{"compound": "NbTeF2", "space_group": "No. 11", "method": "r²SCAN+rVV10", "mean atomic volume [Å^3/atom]": 17.6}
{"compound": "CoPd2Cu", "space_group": "P-6m2", "method": "r²SCAN", "maximum on-site magnetic moment [Bohr magnetons]": 2.21, "spontaneous magnetization [T]": 0.54, "spin polarization ratio at the Fermi energy (absolute value) [%]": 67, "energy of the lowest non-ferromagnetic order relative to the ferromagnetic state [meV per magnetic atom]": 13}